Simulation summary

Si(001)-2×1 with adsorbed H on all spectator sites, gain peak (mostly the antisymmetric Si-H stretch of SiH3 bonded to Ge) in the infrared difference spectrum (after less before, reacting groups only, field normal to the surface, 20 cm-1 line width) of the step SiH3Cl(g) → SiH3* + Cl* (at the two atoms of one dimer (bare Ge and bare Ge)), 2.4 nm² per periodic cell / r2SCAN+rVV10 (remark: the product may have lower forms) / harmonic vibrational wavenumber ν̃ 2230 cm⁻¹